Computed values

r²SCAN+rVV10 shifted to the HSE06 gap run on triclinic C8H8NO9Pr (space group P-1) finished: refractive index extrapolated to infinite wavelength = 1.77, high-frequency dielectric constant = 3.13, n(589 nm) = 1.82, birefringence in the long-wavelength limit = 0.285, Δn at 589 nm = 0.327, V-number = 22
r²SCAN+rVV10 run on tetragonal Ag2ZnSnTe4 (space group I-4) finished: elastic modulus c16 = 0.4 GPa
r²SCAN+rVV10 run on monoclinic C2H4N4O3S (space group P21/c) finished: average Bader volume per C atom = 8.0 Å3, average Bader volume per H atom = 3.0 Å3, average Bader volume per O atom = 15.5 Å3, average Bader volume per N atom = 11.8 Å3, average Bader volume per S atom = 21.0 Å3
r²SCAN run on tetragonal Hf2Pt2InSb (space group I-42d) finished: G = 68.2 GPa, modulus of elasticity in tension = 177 GPa, Poisson ratio = 0.30, ρ_calc = 12.8 g/cc, bulk modulus (K) = 149 GPa, universal anisotropy = 0.10
r²SCAN+rVV10 run on Rb2SrZn2S4 (space group C2/m) finished: hole effective mass along [010] = 0.43 mₑ, hole effective mass at 10° from the normal to the ab plane = 8.3 mₑ, mh* (10° from a) = 18 mₑ
r²SCAN run on orthorhombic Sr2Ir2ZnGa (space group Ibam) finished: Sr 4d PDOS at EF (states/eV/Sr atom) = 0.19, Ir 5d PDOS at EF (states/eV/Ir atom) = 0.17, Zn 3d PDOS at EF (states/eV/Zn atom) = 0.008, Ga 4s PDOS at EF (states/eV/Ga atom) = 0.063, Ga 4p PDOS at EF (states/eV/Ga atom) = 0.080
r²SCAN run on ZrNbMn2 (space group P4/mmm) finished: magnetic moment = 0.0 μ_B/atom
r²SCAN run on tetragonal YCr4C4 (space group I4/m) (remark: metallic, and in good metals electrons carry most of the heat) finished: B/G = 1.85, speed of sound (longitudinal) = 7.64 km/s, shear wave velocity = 4.28 km/s, Debye sound velocity vD = 4.77 km/s, Debye characteristic temperature = 642 K, minimum lattice thermal conductivity = 1.8 W/(m K)